| Formula | Space group | Theory | Remark | Bulk modulus B [GPa] |
|---|---|---|---|---|
| Mg2PdSi2 | P4/mbm | PET-OMAD-S (machine-learned potential) | - | 93 |
| TiNb2CN2 | P3m1 | PBEsol | - | 293 |
| NaLiSrSiO4 | I-4 | PBEsol | - | 88 |
| HfW2N3 | R32 | PBEsol | - | 359 |
| La2NiCu | Amm2 | MACE-MPA-0 (machine-learned potential) | - | 45 |
| Hf2NiGa | P4/mmm | HSE06 | - | 133 |
| ordered CdSnAs0.5PSb0.5 | C2 | PET-OMAD-S (machine-learned potential) | - | 54 |
| Ba2YO4 | I4/mmm | PBEsol | - | 88 |
| ordered Cd0.25Hg0.5Zn0.25S | Amm2 | MACE-MPA-0 (machine-learned potential) | - | 52 |
| Ga3C | R-3m | PET-OMat-S (machine-learned potential) | - | 69 |
| I8BrCl3 | P1 | r2SCAN+D3(BJ) | doubtful: it relaxed to a cell whose proportions differ from the given one's by over 8% | 9 |
| MgIr3 | Imm2 | HSEsol | - | 298 |